Simulation summary

Ce1 Li6 N6 U2 (#147) was studied in r2SCAN, where its field gradient Vzz (Li) equals 0.26 ×10²¹ V/m², its field gradient's asymmetry (Li) equals 0.51, its quadrupole coupling size (Li) equals 0.256 MHz, its highest NQR line (Li) equals 0.133 MHz, its field gradient Vzz (N) equals -0.88 ×10²¹ V/m² and its field gradient's asymmetry (N) equals 0.84.